| Crystal | Case | Functional | Remark | Result |
|---|---|---|---|---|
| Si₃N₄/Si(111) | N atom (bonded to 1 H at 1.04 Å and 3 Si at 1.79 to 1.90 Å; 5.2 Å from the defect's centre; 1.6 Å into the amorphous Si3N4 from the interface) at an N vacancy (charge +1; 1.2 Å into the amorphous Si3N4 from the interface) in a stack | HSE06 ΔSCF | atoms' shifts narrowly missed their lab check; one small model of the interface; atoms move off their sites | core-level N 1s binding-energy shift (relative to the same atom without the defect) 2.04 eV |
| low quartz (silica) | vacancy–S defect pair (V_O–S_O), charge -1, spin 1/2, about C1 symmetry, nucleus: O with 2 Si at 1.60 to 1.62 Å, 3.17 Å from the atom with the most spin | PBEsol on HSE06 geometries | a lower, rearranged state exists | isotropic ¹⁷O hyperfine coupling a -23.1 MHz; axial ¹⁷O hyperfine coupling b (A∥ = a + 2b) -1.42 MHz; quadrupole coupling eQVzz/h of ¹⁷O -5.29 MHz; net spin on the atom (in its Voronoi cell) 0.032 electrons |